DFT results

Formula & Symmetry & Case & Method & Remark & Result \\
\hline
gas-phase ion-pair formation e⁻ + RhCp(C2Me2) → RhCp⁻ + MeC≡CMe⁺ + e⁻ & - & C2Me2: 2-butyne & B2GP-PLYP-D3(BJ)//ωB97X-D3(BJ) & not checked against measurements; the double hybrid and the other functionals disagree & minimum energy thermochemically required for the reaction at 0 K 11.71 eV \\
amorphous In-Ga-Zn oxide (In:Ga:Zn = 5:1:6) & - & Zn atom (neighbours O at 1.90, 1.93 and 1.99 Å; H at 1.72 Å; nearest metal Zn at 3.17 Å; 1.72 Å from the defect) at interstitial H (charge 0; as H on metal; nearest metals Zn at 1.7 Å, Zn at 1.8 Å, Ga at 2.9 Å, In at 3.0 Å and Zn at 3.1 Å) & DFT-r2SCAN & a learned potential made the glass; the structure isn't a minimum in HSE06; this form is never the stable one in HSE06 & local s spin magnetization inside the PAW sphere -0.007 electrons; spin-up minus spin-down p occupancy of the atom's PAW sphere 0.016 electrons; d spin density integrated over the atom's PAW sphere 0.047 electrons \\
a-Si₃N₄ with 4.3 NH₂ sites and 4.3 NH sites per nm² of surface & - & O atom (bonded to Ru) of intact adsorbed RuO4, surface concentration Γ = 0.86 nm⁻² & r2SCAN+rVV10 & one small patch, and a learned potential made the glass; the surface is metastable, as it has a lower form; a bond of the surface opens & length of the O–Ru bond 1.74 Å; Δz above the uppermost heavy atom of the adsorbate-free surface 1.8 Å \\
reaction Al(CH3CH(CH2)CH3)3* → Al(CH3CH(CH2)CH3)2* + CH3CH(CH2)CH3* on Al-terminated θ-CuAl2(001) precovered with 1.6 CH3CH(CH2)CH3 per nm² & - & periodic surface cell of 1.83 square nanometres & r2SCAN+rVV10//rev-vdW-DF2 & the same calculation in rev-vdW-DF2 missed its lab check on clean surfaces' barriers; the layer rearranges into a lower form than its reference; an adsorbed state may be short-lived; it may split as it lands; counts from the reactant's rearranged layer; the top may be too high, as its layer is in a higher form than the reactant's; no saddle, as the path falls straight to the products & E_max(proposed path) − E(adsorbed reactant) 0.22 eV \\
the reaction AlH(CH3)2F* + TiF3* → Ti(CH3)F3* + AlH(CH3)F* on Al-terminated Al3Ti(110) & - & - & harmonic transition-state theory on r2SCAN+rVV10//rev-vdW-DF2 & the same calculation in rev-vdW-DF2 missed its lab check on barriers; may include the slab's own magnetism & 200 °C forward rate constant per site at unit coverages, log10(k/s⁻¹) 8.3; 300 °C forward rate constant per site at unit coverages, log10(k/s⁻¹) 8.8; 400 °C forward rate constant per site at unit coverages, log10(k/s⁻¹) 9.1 \\
gallium nitride & P6₃mc, #186 & Sc substituting for Ga at an IDB*-type inversion domain boundary on (101̄0), defect charge of 0 & DFT-r2SCAN & - & scandium Bader net charge at the nearest site to the fault plane 1.90 e; distance between scandium and its closest atom, for Sc on the site nearest the fault plane 2.045 Å; Bader charge of Sc far from the fault 1.90 e; Sc nearest-neighbour distance far from the fault plane 2.053 Å; relaxation volume Ω_rel in the bulk-like region distant from the fault 5.7 Å^3 \\
a-In–Ga–Zn–O with cation ratio In:Ga:Zn = 1:2:1 & - & O atom (bonded to 1 In and 2 Ga; 2.83 Å from the defect) at interstitial H (charge -1; as a hydroxyl; nearest metals Ga at 2.4 Å, In at 2.5 Å, Ga at 2.8 Å, Ga at 2.9 Å and In at 3.0 Å) & LAK on r2SCAN geometries & such values missed their lab check; a learned potential made the glass; it may ionize in a larger cell; metals trap two of the electrons, and in HSE06 such forms are almost never as stable as charge +1; includes a lasting rearrangement of the glass & ¹⁷O QCC (C_Q) 4.87 MHz \\
adsorbed cyclo-C(CH₂)CHCHCHCH on the (211) surface of rhodium & - & - & detailed balance with unit sticking on rev-vdW-DF2 & this method missed its lab check on binding energies & log10 of the thermal desorption rate constant k_des in s⁻¹ at 200 °C -20.9; log10 of the thermal desorption rate constant k_des in s⁻¹ at 300 °C -14.1; log10 of the thermal desorption rate constant k_des in s⁻¹ at 400 °C -9.3 \\